{"formula": "tetragonal SrTiO3(001) surface with SrO termination, bare to begin with, plus 9.9 adsorbed HF per nm²", "case": "1.21 nm² slab cell", "xc": "r2SCAN+rVV10", "remark": "a rebuilt layer, which a real surface needn't reach; from a provisional projection", "average Ti-O back-bond ICOHP before surface modification (bonds that stay intact, surface Ti that receives 1 added F) [eV]": -4.44, "mean ICOHP of the intact Ti–O back bonds after modification, for surface Ti bonded to 1 added F [eV]": -4.85}
{"formula": "surface-hydroxylated hexagonal La2O3(0001) with a rearranged, OH-bearing structure, after adsorption of 3.3 × 10¹⁴ HCl molecules/cm²", "case": "1.20 nm² slab cell", "xc": "r2SCAN+rVV10", "remark": "a rebuilt layer, which a real surface needn't reach; from a provisional projection", "average La-O back-bond ICOHP before surface modification (bonds that stay intact, surface La that receives 1 added Cl) [eV]": -2.99, "mean ICOHP of the intact La–O back bonds after modification, for surface La bonded to 1 added Cl [eV]": -3.23}